First-principles data

* Ta$_2$Nb$_3$As$_5$ (#12), at a pressure of 3 GPa: PET-MAD-S 1.6 (machine-learned potential) atomic volume 18.4 A^3/atom
* Cd$_2$Zn$_3$S$_5$ (#160): SevenNet-l3i5+D3(BJ) (machine-learned potential) atomic volume 21.7 A^3/atom
* Ti4CoAlN2 (P-6m2), at 1.5 GPa: r2SCAN lattice parameter along the a axis 2.944 angstrom, c 13.02 angstrom, mass per unit volume 5.189 g/cm3, avg. NN distance r$_{NN}$ 2.225 angstrom, minimum first-shell distance around N 2.070 angstrom, longest N bond length in the first coordination shell 2.092 angstrom
* BaCa$_3$ (#225): r2SCAN B$_0$ 13 GPa